Calculated properties

Within r²SCAN+U, KCo2ScF8 (space group C2/m, No. 12) is found to have a separation of the two highest valence bands in the VBM spin channel of 0.15 eV. Within r²SCAN+U, Ba3MnTi2O9 (space group P-3m1, No. 164) is found to have a separation of the two highest valence bands in the VBM spin channel of 0.00 eV. Within r²SCAN+rVV10, Rb3PdO2 (space group Pnnm, No. 58) is found to have a separation of the two highest valence bands in the VBM spin channel of 0.00 eV. Within r²SCAN+rVV10, NaPuGe2Br8 (space group P2/m, No. 10) is found to have a separation of the two highest valence bands in the VBM spin channel of 0.03 eV and an E_VBM − E_VBM(opposite spin) of 0.63 eV. CaMnO3 (space group Pnma, No. 62) was studied in r²SCAN+U, where its separation of the two highest valence bands in the VBM spin channel equals 0.00 eV. Within r²SCAN+U+rVV10, Mn2PtBr8 (space group C2/m, No. 12) is found to have a separation of the two highest valence bands in the VBM spin channel of 0.00 eV. Within DFT (r2SCAN), Li2EuGeO4 (space group I-42m) is found to have a separation of the two highest valence bands in the VBM spin channel of 0.00 eV. Ba2BiCoO5 (space group Cmc21) was studied in r²SCAN+U, where its separation of the two highest valence bands in the VBM spin channel equals 0.00 eV. TiTaV2O6 (space group P1, No. 1) was studied in r²SCAN+U, where its separation of the two highest valence bands in the VBM spin channel equals 0.10 eV. Be2CoCl6 (space group C2/c, No. 15) was studied in r²SCAN+U, where its separation of the two highest valence bands in the VBM spin channel equals 0.20 eV. TlAgTcCl6 (space group P-31c) was studied in r²SCAN+rVV10, where its separation of the two highest valence bands in the VBM spin channel equals 0.00 eV. BaInF6 (space group P2/c, No. 13) was studied in DFT (r2SCAN), where its separation of the two highest valence bands in the VBM spin channel equals 0.00 eV.